Sc6Zr2O (P-3m1); r2SCAN; theoretical band gap 0.00 eV
BiCuOTe (P4/nmm); r2SCANh; net moment 0.00 μB/atom
Al4GeSb2Te (I-42m); the study of doping limits (r2SCAN+rVV10, against HSE06's band edges); n-type doping limit below the conduction-band bottom 0.63 eV; p-type doping limit above the valence-band top 0.43 eV
ThRh5As2 (Immm); r2SCAN; volume 16.5 Å³/atom
BeGeN2 (C222); r2SCAN; volume 9.2 Å³/atom
Tl2SnCl6 (Fm-3m); HSE06+D3; theoretical least direct gap 3.95 eV; theoretical band gap with spin-orbit coupling 3.88 eV; density 4.74 g/cm³; energy above competing phases -97 meV/atom
BaAg3F6 (Cmmm); r2SCAN; density 5.26 g/cm³; energy above competing phases 57 meV/atom; cohesive energy 3.64 eV/atom
zinc blende BeS, no spin; r2SCANh; theoretical band gap 4.17 eV; vs measured: BeS (F-43m): band gap 5.5 eV
Pd4Se (P-421c), (103) surface; r2SCAN+rVV10; surface energy 1.48 J/m2
Pd6SnSbTe (I4mm); r2SCAN; energy of formation -0.43 eV/atom
ZnInPTe (R3m); r2SCAN+rVV10; energy of formation -0.44 eV/atom
CuIn2PS2 (I-4m2); HSE06; net moment 0.00 μB/atom